Calculated properties

Task: estimate the PBEsol result for NdRhIn2 (space group Cmcm).
Answer: shear modulus 31 GPa and Young's modulus 83 GPa

Q: What does r2SCAN give for Hf2NbIn (space group Fm-3m)?
A: The shear modulus is 47 GPa and the Young's modulus is 126 GPa.

Q: What does r²SCAN+U give for La2MoO5 (space group P4/m)?
A: The shear modulus is 50 GPa and the Young's modulus is 132 GPa.

Q: What does PBEsol give for LaNb2Os2 (space group I4/mmm)?
A: The shear modulus is 38.9 GPa and the Young's modulus is 109 GPa.